DFT results

Within r²SCAN, Ag₄F₃ (Amm2, #38) is found to have a plasma frequency of 2.81 eV, a rms Fermi velocity of 4.18 ×10⁵ m/s, a resistivity times mean free path of 30.4 ×10⁻¹⁶ Ω m², a lowest plasma frequency of 0.48 eV, a highest plasma frequency of 3.70 eV and a resistivity times mean free path along best axis of 17.9 ×10⁻¹⁶ Ω m².
Within r²SCAN, Fe₅Mn₃ (Cmmm, #65) is found to have a volume of 12.3 Å³ per atom.
Within r²SCAN+rVV10, C₁₇H₁₃NO₃ (P1̄, #2) is found to have an electron effective mass of 3.90 electron masses.
Within r²SCAN+rVV10, HfK₂PbTe₄ (P2/m, #10) is found to have a hole mass (at 4° from a) of 0.25 m_e, a hole mass (along b) of 0.46 m_e and a hole mass (at 4° from the normal to the ab plane) of 2.4 m_e.
Within r²SCAN+rVV10, AgInP₂Se₆ (P3̄1c, #163) is found to have an electrons per atom (filled shells, Ag 4d) of 9.9, a band centre from the valence band top (filled shells, Ag 4d) of -3.09 eV, an electrons per atom (filled shells, In 5s) of 1.0, a band centre from the valence band top (filled shells, In 5s) of -6.19 eV, an electrons per atom (filled shells, In 5p) of 1.7 and an electrons per atom (filled shells, P 3p) of 3.0.
Ca₃Co₂O₁₂Te₂ (P1, #1) was studied in r²SCAN+U shifted to the HSE06 gap, where its refractive index at long wavelengths equals 2.12, its electronic permittivity equals 4.48, its refractive index at 589 nm equals 2.25, its birefringence at long wavelengths equals 0.241, its birefringence at 589 nm equals 0.353 and its Abbe number equals 8.5.
Within r²SCAN, Cu2Cr3HfSe8 (R-3m) is found to have an elastic constant (C11) of 121 GPa, an elastic constant (C12) of 58.9 GPa, an elastic constant (C13) of 57.1 GPa, an elastic constant (C33) of 115 GPa, an elastic constant (C44) of 28.7 GPa and an elastic constant (C14) of 2.3 GPa.
K₃N₆NpTh₂ (C2/m, #12) was studied in r²SCAN, where its electron mass (at 5° from the normal to the ab plane) equals 38 m_e.
Within r²SCAN, BaFLiS (P4/nmm, #129) is found to have a quadrupole coupling size (Ba) of 8.87 MHz, a highest NQR line (Ba) of 4.44 MHz, a field gradient Vzz (S) of -0.27 ×10²¹ V/m², a field gradient's asymmetry (S) of 0.00, a quadrupole coupling size (S) of 0.448 MHz and a highest NQR line (S) of 0.224 MHz.
Within r²SCAN, the 121Sb nuclear gamma resonance (NGR) spectrum of Cu₃F₁₂Sb (Im3̄m, #229) is found to have an isomer shift against InSb (Sb) of 9.47 mm/s and a quadrupole coupling (Sb) of 0.00 mm/s.
SeTl₂ (P3̄m1, #164) was studied in r²SCAN+rVV10, where its electrons per atom (filled shells, Tl 6s) equals 1.7, its band centre from the Fermi level (filled shells, Tl 6s) equals -5.97 eV, its electrons per atom (filled shells, Tl 6p) equals 1.2, its electrons per atom (filled shells, Se 4p) equals 4.5 and its band centre from the Fermi level (filled shells, Se 4p) equals -3.08 eV.
Within r²SCAN, Ca₄GeP (P4/mmm, #123) (remark: metallic, and in good metals electrons carry most of the heat) is found to have an electronic thermal conductivity by Wiedemann Franz at 300 K of 13 W/(m K), a bulk over shear modulus of 1.56, a longitudinal sound speed of 5.58 km/s, a transverse sound speed of 3.28 km/s, a mean sound speed of 3.63 km/s, a Debye temperature of 354 K and a minimum lattice thermal conductivity of 0.72 W/(m K).